{"formula": "Na2InH5", "sg": "No. 123", "xc": "HSE06 hybrid DFT", "calculated band gap [eV]": 1.5}
{"formula": "LiIn2S3I", "sg": "No. 8", "case": "lattice parameters set to LiIn2Se3I values", "xc": "HSE12s", "calculated lowest direct band-gap energy E_dir [eV]": 2.326}
{"formula": "V4PbC2As", "sg": "P-6m2", "xc": "PBEsol+DMFT", "highest long-lived on-site d-electron moment in the paramagnetic (PM) phase [μB]": 0.278, "highest instantaneous on-site magnetic moment of the d electrons [μB]": 1.840, "m*/m_band": 1.279}
{"formula": "In5As3S3", "sg": "No. 25", "xc": "DFT (PBEsol)", "calculated band gap [eV]": 0.2}
{"formula": "W5Al2C3", "sg": "No. 166", "case": "external pressure of 15 GPa", "xc": "DFT (PBEsol)", "V/N [Å^3/atom]": 12}
{"formula": "NaLi2LaP2", "sg": "No. 164", "xc": "PET-OMAD-S (machine-learned potential)", "elastic stiffness coefficient c44 [GPa]": 43.18, "Poisson's ratio (Hill)": 0.191, "longitudinal sound speed in the polycrystalline material [km s⁻¹]": 5.355, "transverse sound velocity vt of the polycrystalline aggregate [km s⁻¹]": 3.309, "elastic Debye temperature θD [K]": 409.1}
{"formula": "C3H6N8O6", "sg": "P-1", "case": "at 1 GPa", "xc": "r2SCAN+D3(BJ)", "remark": "without LO-TO splitting", "highest optical phonon frequency at Γ [cm-1]": 3618}
{"formula": "C18H8N4Te2", "sg": "No. 12", "case": "external pressure of 1 GPa", "xc": "r2SCAN+D3(BJ)", "density [g/cm^3]": 2.706, "average nearest-neighbour interatomic distance [Å]": 1.271, "average distance from the Te site to its first coordination shell [Å]": 2.122}
{"formula": "V4Mn5", "sg": "No. 139", "xc": "DFT (PBEsol)", "V/N [Å^3/atom]": 11}
{"formula": "NiPd5Si3", "sg": "No. 119", "case": "uniaxial strain ε = -1% along [100]", "xc": "HSEsol", "V/N [Å^3/atom]": 14}
{"formula": "Pt3SSe5", "sg": "No. 157", "case": "uniaxial strain ε = +1.5% along [11-20]", "xc": "r2SCAN+D3(BJ)", "calculated band gap [eV]": 0.0}
{"formula": "MgCu2SiS2Se2", "sg": "C2", "xc": "DFT-LDA", "mh* (harmonic average over directions) [m₀]": 0.464}
{"formula": "Y4NiGa3", "sg": "No. 44", "case": "lattice parameters set to Y4PtGa3 values", "xc": "r2SCAN meta-GGA", "density of states N(E) averaged over approximately EF ± 0.2 eV [states/eV per atom]": 0.723}
{"formula": "Ca2CoOsO6", "sg": "No. 87", "xc": "BEEF-vdW", "density of states N(E) averaged over approximately EF ± 0.2 eV [states/eV per atom]": 0.720, "DOS spin polarization near EF [%]": -6.76, "max. atomic spin moment ms [μB]": 2.515}
{"formula": "wurtzite CdSe", "case": "uniaxial strain ε = -1.2% along [1-100]", "experiment": "unstrained CdSe (P63mc): electron mass = 0.13 m_e (at Γ)", "xc": "r2SCAN meta-GGA", "effective mass of electrons [m₀]": 0.10}
{"formula": "YLuAl2O6", "sg": "No. 164", "xc": "SG4", "E_onset (α = 10 μm⁻¹) [eV]": 5.141, "reflectance (589 nm) [%]": 11.71, "refractive index n (λ = 589 nm)": 2.040, "extinction coefficient κ (λ = 589 nm)": 0.000, "refractive index n (λ = 193 nm)": 2.612, "extinction coefficient κ (λ = 193 nm)": 0.793}
{"formula": "SnHg3S4", "sg": "No. 215", "xc": "HISS", "V/N [Å^3/atom]": 27}
{"formula": "Ta8Ni3Pt", "sg": "No. 72", "xc": "PET-OMat-S (machine-learned potential)", "transverse sound velocity vt of the polycrystalline aggregate [km s⁻¹]": 2.260, "elastic Debye temperature θD [K]": 298.4}
{"formula": "Ti3Ru3IrPt2Sn3", "sg": "No. 44", "case": "uniaxial strain ε = +1.5% along [100]", "xc": "MACE-MPA-0 (machine-learned potential)", "strain energy per atom [meV per atom]": 1.593, "longitudinal stress in uniaxial tension (+) or compression (−) [GPa]": 2.135}
{"formula": "Li3LaAs2", "sg": "No. 164", "xc": "r2SCAN-L", "calculated band gap [eV]": 0.8}
{"formula": "SnW3S3Se5", "sg": "No. 156", "xc": "rev-vdW-DF2", "ΔEf [eV per atom]": -0.5}
{"formula": "Fe5Cd", "sg": "No. 65", "case": "lattice parameters set to Fe5Zn values", "xc": "HISS", "remark": "doubtful: it relaxed to a cell whose proportions differ from the given one's by over 8%", "calculated band gap [eV]": 0.0}
{"formula": "Ta7Mo", "sg": "R-3m", "case": "+1.2% uniaxial strain along [1-100]", "xc": "r2SCAN meta-GGA", "lattice parameter a [Å]": 4.673, "c-axis lattice parameter [Å]": 22.79, "density [g/cm^3]": 15.89, "average nearest-neighbour interatomic distance [Å]": 2.807, "shortest Mo–X distance (X in the first shell) [Å]": 2.787, "longest Mo–neighbour distance in the first coordination sphere [Å]": 2.859}
{"formula": "EuCuSH", "sg": "P4/nmm", "xc": "HSE06 hybrid DFT", "magnetic moment [μ_B/atom]": 1.8}